Computed values

DFT (r2SCAN) run on Co3Pt5 (#25), lattice parameters set to Co3Ni5 values finished: net spin moment = 0.85 μB per atom
DFT (PBEsol) run on BaLa5Te8 (I-4) finished: second-order elastic constant C33 = 107.1 GPa, second-order elastic constant C44 = 25.58 GPa, Poisson's ratio (Voigt–Reuss–Hill average) = 0.270, longitudinal acoustic velocity (polycrystalline average) = 3.664 km s⁻¹, polycrystalline shear wave velocity = 2.058 km s⁻¹, elastic Debye temperature θD = 215.1 K
DFT (r2SCAN) run on RbHSe (rubidium hydrogen selenide) (#11) finished: bulk modulus B0 = 12 GPa
OFR2 run on Hf2MoPb (#123) finished: formation energy from the elements = -0.12 eV per atom
hybrid DFT (HSE06) run on CuTiO3 (Pnma) finished: calculated E_gap = 2.51 eV
rev-vdW-DF2 run on F6NO2Pt (#65), pressure: 6 GPa finished: mean density of states in a window of roughly ±0.2 eV centred on EF = 0.650 states/eV per atom, spin polarization around the Fermi energy = -59.28 %, maximum site-projected spin moment = 0.429 μ_B
DFT-LDA run on β-cristobalite SiO2 (I-42d) (remark: doubtful) finished: directionally averaged hole effective mass (harmonic mean) = 5.234 m_0
DFT (r2SCAN) run on CsI6MnSc (#149) finished: volume per atom = 47.4 Å³/atom
DFT (r2SCAN) run on AlHf2Nb (#63) finished: elastic Debye temperature θD = 277.0 K
PET-MAD-S 1.6 (machine-learned potential) run on ordered Nb0.3Ta0.7 (#12) finished: bulk modulus B0 = 126 GPa
PET-OMat-S (machine-learned potential) run on CuErGe (#194) finished: volume per atom = 18.7 Å³/atom
r2SCAN+D3(BJ) run on AsGa3In3Sb5 (#6) (remark: doubtful: the gap is so narrow that the bands may be inverted) finished: directionally averaged hole effective mass (harmonic mean) = 0.057 m_0
OFR2 run on As4Te3 (#166), (0001) biaxial strain, ε∥ = +1.6%, ε⊥ = 0 finished: mean density of states in a window of roughly ±0.2 eV centred on EF = 0.061 states/eV per atom
hybrid DFT (HSE06) run on KAg2AsO4 (I222) finished: calculated minimum direct energy gap = 2.760 eV, directionally averaged hole effective mass (harmonic mean) = 1.130 m_0
SevenNet-l3i5 (machine-learned potential) run on Ba2SrCaSe3S (C2/m), C2/m order with 42% unlike pairs finished: volume per atom = 32.1 Å³/atom
DFT (r2SCAN) run on Al2N4SnZn (#1) finished: volume per atom = 11.9 Å³/atom